crystal  space group  case  method  remark  result
rhombohedral CaMgP$_2$Se$_6$  R3  -  HSE06+D3  -  calculated bandgap 3.08 eV
tetragonal Ba$_5$Hf$_4$S$_{13}$  I4/mmm  -  G0W0 with spin-orbit coupling  -  calculated bandgap 1.71 eV
rhombohedral Na$_3$GdI$_3$Br$_3$  R3  -  r2SCAN+rVV10  -  theoretical density 4.13 g/cm3; energy relative to the most stable decomposition products 32 meV per atom; cohesive energy 3.35 eV per atom
tetragonal Nb$_3$Ga$_2$  P4/mbm  -  r2SCAN+rVV10  -  equilibrium crystal shape (ECS) elongation 1; degree of flatness of the equilibrium particle shape 1; dominant facet family's share of the equilibrium crystal shape (ECS) area 49 %; weighted surface energy of the Wulff shape 2.619 J/m2; formation energy ΔE$_f$ for a 5 nm crystallite -0.124 eV per atom; sphericity of the Wulff shape 0.96
orthorhombic PbGaO(BO$_3$)  Pnma  (100) surface  r2SCAN  -  surface energy per unit area 0.88 J/m2
Ba2AlGe2  C2/m  -  r2SCAN  -  net spin moment 0.00 μ_B/atom
monoclinic Pd$_5$Ge$_2$  C2/c  -  r2SCAN  -  average volume per atom 15.4 Å3/atom
Ti7TaN8  Fm-3m  dilute Se solute  r2SCAN  -  enthalpy of solution of Se substituting for N 2.56 eV; ΔH$_{sol}$(Se on N site) at saturation 3.88 eV; volume change per Se atom substituting for N 14.6 Å3
Fe5(PO4)4  P-1  (01-2) surface  r2SCAN  -  surface energy per unit area 0.68 J/m2
CaGe4O9  P321  (21-31) surface  r2SCAN  perhaps lowered by a distortion  surface energy per unit area 1.09 J/m2
cubic BaSnO$_3$  Pm-3m  -  r2SCAN  -  ε$_{STH}$ − ε$_{VBM}$ 0.97 eV; energy gain upon hole self-trapping 0.23 eV
tetragonal ZrGeO$_4$  P-42$_1$m  (110) surface  r2SCAN  -  surface energy per unit area 0.91 J/m2